fergusonite LaNbO4 in C2/c, (010) surface, 5.7 Å film
functional: PBEsol
ionization potential: 6.8 eV

rutile GeO2(001) surface, 7.3-Å-thick slab
functional: MS2
ionization potential: 7.3 eV

Mg2Zn2S3Se in P3m1, (11-20) surface, 5.9 Å film
functional: PBEsol
ionization potential: 6.0 eV

GeS, neutral antisite S on the Ge sublattice in a sheet, periodic cell with 32 atoms
functional: PBE
remark: doubtful
ionization potential: 5.0 eV

Ga5P2As3 in R3m, (11-20) surface, 5.9 Å film
functional: PBEsol+D3
ionization potential: 5.1 eV

Te-I(0001) surface, 11.9-Å-thick slab
functional: HSEsol
ionization potential: 5.7 eV
lab value: Te (P3121): ionisation energy 4.9 eV (photoemission threshold)

InCl(001) surface in Cmcm, 11.2-Å-thick slab
functional: HSE06@PBE
ionization potential: 5.5 eV

chalcopyrite CuGaS2 in I-42d, (110) surface, 7.5 Å film
functional: PBE
ionization potential: 5.3 eV

GaBNP(11-20) surface in R3m, 4.8-Å-thick slab
functional: PBE
ionization potential: 5.2 eV

CuAlI4 in C2/m, two-dimensional crystal, 2L
functional: PBE+D3(BJ)
ionization potential: 4.7 eV

AlN(110) surface in F-43m, 6.2-Å-thick slab
functional: HSE06@PBE
ionization potential: 6.6 eV
lab value: AlN (P63mc): ionisation energy 9.5 eV (air-exposed epitaxial film, unchanged after sputter and anneal, synchrotron ARUPS)

CuPt-ordered InP0.5As0.5(11-20) surface in R3m, 6.3-Å-thick slab
functional: PBE0@PBE
ionization potential: 5.7 eV

HfSSe in P3m1, two-dimensional crystal, thickness 1 layer
functional: LDA
ionization potential: 5.9 eV

rock-salt MgO(001) surface, 10.5-Å-thick slab
functional: PBEsol
ionization potential: 5.3 eV
lab value: MgO (Fm-3m): ionisation energy 9.1 eV (UPS)

4H-SnS2 in P63mc, two-dimensional crystal, 2L
functional: PBEsol+D3(BJ)
ionization potential: 6.6 eV
lab value: SnS2 (P-3m1): ionisation energy 6.44 eV (single crystal, 300 K, slight surface contamination, possible band bending, XPS)

ordered AlP0.4As0.6(11-20) surface in R3m, 6.0-Å-thick slab
functional: PBE
ionization potential: 5.4 eV

ordered MoS1.5Se0.5 in P21/m, two-dimensional crystal, thickness 1 layer
functional: r2SCAN+rVV10
remark: doubtful
ionization potential: 5.8 eV

InAlS3 in Cm, sheet, 3 layers
functional: PBEsol+D3(BJ)
remark: doubtful
ionization potential: 6.5 eV

fergusonite YNbO4(010) surface in C2/c, 10.9-Å-thick slab
functional: HSE06@PBE
ionization potential: 8.3 eV

BN in P-6m2, two-dimensional crystal, 5L
functional: LDA
ionization potential: 6.1 eV

Mg3ICl5 in P31m, sheet, 1 layer
functional: r2SCAN+D3(BJ)
ionization potential: 7.5 eV

Al2O3(11-20) surface in R3m, 9.1-Å-thick slab
functional: rVV10
ionization potential: 6.8 eV

ordered Hf0.5Ti0.5S3, two-dimensional crystal
functional: r2SCAN
remark: doubtful
ionization potential: 5.8 eV

In6SbAs2P3(10-10) surface in P31m, 19.5-Å-thick slab
functional: HSE06
ionization potential: 5.1 eV

Ga3PAs2(11-20) surface in P3m1, 7.9-Å-thick slab
functional: PBE
ionization potential: 5.0 eV

zinc-blende Si0.5Ge0.5(110) surface in F-43m, hydrogen-terminated film, 21.8 Å thick
functional: WC
ionization potential: 4.4 eV

Bi3SbTe6 in Cm, two-dimensional crystal, thickness 1 layer
functional: r2SCAN+D4
ionization potential: 5.4 eV

ferroelectric orthorhombic HfO2(010) surface, 5.1-Å-thick slab
functional: rSCAN
ionization potential: 7.6 eV

Ga2O3, film, in (100) orientation,, approximately 12 Å thick, with Al on the outermost Ga sites
functional: AM05
ionization potential: 6.8 eV

Ge2BiSbTe5(010) surface in Cm, 12.1-Å-thick slab
functional: PBE
ionization potential: 4.6 eV

2H-SiC(11-20) surface, hydrogen-terminated film, 4.6 Å thick
functional: PBEsol
ionization potential: 5.5 eV

tetragonal BiOI, two-dimensional crystal, 2L
functional: LDA
ionization potential: 6.5 eV